First-principles data

Formula & Symmetry & System & Method & Remark & Electron work function [eV] \\
\hline
LaAgO & P4/nmm & (100) surface, 12.0 Å film & GGA-PBEsol & doubtful & 2.32 \\
(11$\bar{2}$0) Co$_2$AgAl$_4$ surface & R$\bar{3}$m, #166 & film 4.2 angstroms in thickness & PBEsol+SOC & - & 4.28 \\
ZrNbSe$_4$ & - & Bi$_{\mathrm{Zr}}$ in a sheet, 1-in-6 replacement & r²SCAN & - & 5.35 \\
(100) Nb$_3$Ru$_4$Cu surface & I4/mmm, #139 & film 8.8 angstroms in thickness & HISS & - & 4.67 \\
(11$\bar{2}$0) Zr$_4$AsN$_2$S surface & P$\bar{6}$m2, #187 & film 8.4 angstroms in thickness & r2SCAN+D3(BJ) & - & 3.21 \\
In3BiTe & P21/m & (010) surface, 7.1 Å film & r²SCAN & doubtful & 3.97 \\
(11$\bar{2}$0) SrCuP surface & P$\bar{6}$m2, #187 & film 14.1 angstroms in thickness & GGA-PBEsol & - & 3.10 \\
(010) Ag$_3$GaAl$_2$ surface & Pmmn, #59 & film 13.1 angstroms in thickness & LDA & - & 4.34 \\
CsF$_2$ & - & (001) slab, approx. thickness 11 Å, Br instead of the outermost F & v2-sregTM & - & 5.69 \\
IrGa2O6 & Pnnm & (100) surface, 9.0 Å film & HSE & - & 7.53 \\
(11$\bar{2}$0) MnCuGa surface & P$\bar{6}$m2, #187 & film 8.1 angstroms in thickness & BEEF-vdW & - & 4.70 \\
(0001) VPd$_3$ surface & P6$_3$/mmc, #194 & film 8.8 angstroms in thickness & MVS & - & 4.74 \\